Simulation summary

Formula	Symmetry	Case	Method	Result
NaBe4As3	R-3m	-	r²SCAN	lattice constant a 3.779 Å; lattice constant c 31.09 Å
IrRuBaAs2	I-4m2, No. 119	(100) surface, film thickness 4.1 Å	PBEsol	density of states within about 0.2 eV of the Fermi level 0.575 states/eV per atom